Calculated properties

Crystal & Space group & System & Theory & Remark & Isotropic hyperfine interaction with the ²⁹Si nucleus [MHz] & Anisotropic HF interaction constant b for ²⁹Si (defined by A∥ = a + 2b) [MHz] \\
\hline
hafnon (HfSiO$_{4}$) & - & Si antisite on the Hf site next to a Si antisite on the Hf site, charge +3, spin 3/2, about C1 symmetry, nucleus: Si with 4 O at 1.60 to 1.71 Å, part of the defect, 7.06 Å from the atom with the most spin & HSE06 & the isotropic part lacks core polarization & 0.14 & -0.08 \\
diamond cubic Si & Fd$\bar{3}$m, cubic & substitutional S dopant next to Ni at an interstitial site, charge +1, spin 1/2, about C1 symmetry, nucleus: Si with 4 Si at 2.35 to 2.36 Å, 4.64 Å from the atom with the most spin & r²SCAN on HSE06 geometries & the isotropic part lacks core polarization & -33.6 & -2.65 \\
β-Si3N4 & P63/m & B on Si's site next to Hf on Si's site, charge 0, spin 1/2, about Cs symmetry, nucleus: Si with 4 N at 1.73 to 1.75 Å, 3.31 Å from the atom with the most spin, mean of 2 alike & DD-PBE0 on HSE06 geometries & the isotropic part lacks core polarization & 3.60 & -0.43 \\
alpha-quartz SiO$_{2}$ & - & substitutional Hf on the Si site next to substitutional Mg on the Si site, charge -1, spin 1/2, about C1 symmetry, nucleus: Si with 4 O at 1.58 to 1.64 Å, 3.32 Å from the atom with the most spin & DD-PBE0 on HSE06 geometries & HSE06, which gave the structure, may spread the hole too far; the isotropic part lacks core polarization & 6.41 & -0.53 \\